crystal	space group	case	theory	remark	lowest optical phonon at the zone centre (negative if imaginary) [cm⁻¹]
MgCd2Zn2S5	No. 160	-	PBE+D3(BJ)	doubtful	29.97
silicon(IV) selenide	No. 152	-	PET-OMat-S+D3(BJ) (machine-learned potential)	-	43.10
RhNiAl2	No. 123	at 3 GPa	DFT-PBE	-	151.0
WCrO6	No. 6	-	PBE+D3(BJ)	-	49.85
LaYLu2O6	No. 164	-	MACE-MPA-0 (machine-learned potential)	-	56.91
Li4SrSe2F2	No. 123	-	PET-MAD-S 1.6+D3(BJ) (machine-learned potential)	-	-60.77
NaTlSb2Se4	No. 12	+2% uniaxial strain along [001]	SevenNet-0 (machine-learned potential)	-	29.25
InTe	P63/mmc	-	PBE+D3(BJ)	-	17.61
WC-type zirconium monotelluride	-	-	MACE-MPA-0 (machine-learned potential)	-	174.5
Sc2AlP3	No. 71	-	PET-OMat-S (machine-learned potential)	-	84.47
hafnium zirconate	No. 115	+1.5% biaxial strain in the (001) plane	DFT-r2SCAN	-	22.13
Li2Sr2Mg2O5	No. 164	-	MACE-MPA-0 (machine-learned potential)	-	93.72